According to r2SCAN, GaNi2Sc4Zn (space group R-3m) has an EFG asymmetry parameter η at the Ga site of 0.00, a Ga NQCC (absolute value) of 0.577 MHz and a highest zero-field quadrupole resonance frequency of the Ga nuclei of 0.288 MHz.
At the r2SCAN level, AgS4Ti2 (space group Fd-3m) shows an EFG asymmetry parameter η at the S site of 0.00, a S NQCC (absolute value) of 2.98 MHz and a highest zero-field quadrupole resonance frequency of the S nuclei of 1.49 MHz.
According to r2SCAN, AgBa4O12Zr3 (space group Im-3m) has an EFG asymmetry parameter η at the Zr site of 0.00, a Zr NQCC (absolute value) of 37.7 MHz and a highest zero-field quadrupole resonance frequency of the Zr nuclei of 11.3 MHz.
At the r2SCAN level, CoGa6La2 (space group Fm-3m) shows an EFG asymmetry parameter η at the Ga site of 0.13, a Ga NQCC (absolute value) of 3.32 MHz and a highest zero-field quadrupole resonance frequency of the Ga nuclei of 1.67 MHz.
According to r2SCAN, CaNb3O12Sr4 (space group Im-3m) has an EFG asymmetry parameter η at the Nb site of 0.00, a Nb NQCC (absolute value) of 160 MHz and a highest zero-field quadrupole resonance frequency of the Nb nuclei of 26.6 MHz.
At the r2SCAN level, Al4Ge2RuY2 (space group I4/mmm) shows an EFG asymmetry parameter η at the Ge site of 0.00, a Ge NQCC (absolute value) of 1.48 MHz and a highest zero-field quadrupole resonance frequency of the Ge nuclei of 0.247 MHz.
At the r2SCAN level, CoTi2S4 (space group Fd-3m) shows an EFG asymmetry parameter η at the S site of 0.00, a S NQCC (absolute value) of 3.20 MHz and a highest zero-field quadrupole resonance frequency of the S nuclei of 1.60 MHz.
According to r2SCAN+rVV10, Co2La6Rh (space group P-31m) has an EFG asymmetry parameter η at the Rh site of 0.00.
At the r2SCAN+U+rVV10 level, Cl6InV2 (space group P-31m) shows an EFG asymmetry parameter η at the Cl site of 0.54, a Cl NQCC (absolute value) of 17.8 MHz and a highest zero-field quadrupole resonance frequency of the Cl nuclei of 9.31 MHz.
At the r2SCAN+rVV10 level, Cl6InMgSc (space group P-31c) shows an EFG asymmetry parameter η at the In site of 0.00, an In NQCC (absolute value) of 31.9 MHz, a highest zero-field quadrupole resonance frequency of the In nuclei of 5.32 MHz, a Vzz at the Cl nucleus of -5.35 ×10²¹ V/m², an EFG asymmetry parameter η at the Cl site of 0.37 and a Cl NQCC (absolute value) of 10.6 MHz.
According to r2SCAN+U, Cu3O12SrZr4 (space group Im-3) has an EFG asymmetry parameter η at the Zr site of 0.00, a Zr NQCC (absolute value) of 1.13 MHz, a highest zero-field quadrupole resonance frequency of the Zr nuclei of 0.339 MHz, a Vzz at the O nucleus of 4.36 ×10²¹ V/m², an EFG asymmetry parameter η at the O site of 0.12 and an O NQCC (absolute value) of 2.70 MHz.
At the r2SCAN+rVV10 level, Br6InKMg (space group P-31c) shows an EFG asymmetry parameter η at the In site of 0.00, an In NQCC (absolute value) of 2.42 MHz, a highest zero-field quadrupole resonance frequency of the In nuclei of 0.404 MHz, a Vzz at the Br nucleus of 21.1 ×10²¹ V/m², an EFG asymmetry parameter η at the Br site of 0.84 and a Br NQCC (absolute value) of 158 MHz.
According to r2SCAN+rVV10, BeBr20Cs8Zr6 (space group Fm-3m) has an EFG asymmetry parameter η at the Zr site of 0.00, a Zr NQCC (absolute value) of 47.7 MHz and a highest zero-field quadrupole resonance frequency of the Zr nuclei of 14.3 MHz.
According to r2SCAN, spinel Al2CdS4 has an EFG asymmetry parameter η at the S site of 0.00, a S NQCC (absolute value) of 1.69 MHz and a highest zero-field quadrupole resonance frequency of the S nuclei of 0.846 MHz.
According to r2SCAN+U, CrO12Sr4Ta3 (space group Im-3m) has an EFG asymmetry parameter η at the Ta site of 0.00, a Ta NQCC (absolute value) of 137 MHz and a highest zero-field quadrupole resonance frequency of the Ta nuclei of 29.3 MHz.
At the r2SCAN level, CaMgPd2 (space group P4/mmm) shows an EFG asymmetry parameter η at the Pd site of 0.00, a Pd NQCC (absolute value) of 32.0 MHz and a highest zero-field quadrupole resonance frequency of the Pd nuclei of 9.59 MHz.